Compound & System & Functional & Remark & Energy relative to the wurtzite phase [meV per formula unit] \\
\hline
Lu-substituted Al0.83Sc0.17N in the layered hexagonal phase, kept flat, with Lu at 16.7% cation-site occupancy & stress-free, one quasi-random Al32Sc8Lu8N48 cell & GGA-PBEsol & not checked against measurements & 89.2 \\
rock-salt GaN co-doped with 4.17 at.% Ca and 2.08 at.% Ta (cation basis) & stress-free, one quasi-random Ga45Ca2TaN48 cell & r²SCAN & the same calculation in r2SCAN+rVV10 missed its lab check & 822.3 \\
GaN, layered hexagonal, buckling suppressed by constraint, cation-site dopants Mg (25%) and Zr (25%) & stress-free, one quasi-random Ga24Mg12Zr12N48 cell & GGA-PBEsol & not checked against measurements & 102.3 \\
zinc blende AlN with Zn on 18.8% of the cation sites and compensating vacancies on 6.25% of the N sites & stress-free, one quasi-random Al39Zn9N45 cell & r2SCAN+rVV10 & not checked against measurements & 81.0 \\